Calculated properties

DFT-PBEsol predicts that NaCuC2 (space group P4/mmm) (-1% uniaxial strain along [100]) has a lowest optical phonon at the zone centre (negative if imaginary) of 93.76 cm⁻¹.

DFT-PBEsol gives B3GaP4 (space group P3m1) a lowest optical phonon at the zone centre (negative if imaginary) of 90.68 cm⁻¹.

HSEsol predicts that CaPt₃B (space group P4mm) has a lowest optical phonon at the zone centre (negative if imaginary) of 95.75 cm⁻¹.

DFT-PBEsol predicts that CsRbSbF5 (space group Amm2) (-0.8% biaxial strain in the (100) plane) has a lowest optical phonon at the zone centre (negative if imaginary) of 24.70 cm⁻¹, a mean electronic relative permittivity of 2.481 and a long-wavelength refractive index (mean over directions) of 1.575.

DFT-r2SCAN gives PbZn₃SSe₃ (space group Pmm2) a lowest optical phonon at the zone centre (negative if imaginary) of 22.88 cm⁻¹, a mean electronic relative permittivity of 6.968 and a long-wavelength refractive index (mean over directions) of 2.640.

DFT-HSE06 gives hcp Ru (+3% strain along [112̄0], no Poisson relaxation) a lowest optical phonon at the zone centre (negative if imaginary) of 208.1 cm⁻¹.

DFT-PBEsol predicts that ordered BeS₀.₅Se₀.₅ (space group P4̄m2) (under 8 GPa) has a lowest optical phonon at the zone centre (negative if imaginary) of 173.6 cm⁻¹, a mean lattice thermal conductivity at 300 K of 128.4 W/(m K), a lattice thermal conductivity across the c axis at 300 K of 145.7 W/(m K), a lattice thermal conductivity along the c axis at 300 K of 93.78 W/(m K) and a mean lattice thermal conductivity at 300 K with a single isotope of each element of 183.3 W/(m K).

PET-OMAD-S (machine-learned potential) predicts that CsLuRuH6 (space group F-43m) has a lowest optical phonon at the zone centre (negative if imaginary) of -421.8 cm⁻¹.